Calculated properties

## interstitial-type O defect near the boundary of non-crystalline HfO₂ on non-crystalline In₂O₃, 0.0 Å into the amorphous HfO2 from interface 1, bonded to 1 Hf + 2 O at charge +2, bonded to 2 Hf + 1 In at charge -2
HSE06 results
remark: one site in one model; this method missed its lab check
transition level above valence band of amorphous In2O3 (+1/0): 1.01 eV
transition level below conduction band of amorphous In2O3 (+1/0): 1.03 eV
transition level above valence band of amorphous HfO2 (+1/0): 1.30 eV
transition level below conduction band of amorphous HfO2 (+1/0): 4.25 eV
transition level above valence band of amorphous In2O3 (0/-2): 1.86 eV
transition level below conduction band of amorphous In2O3 (0/-2): 0.18 eV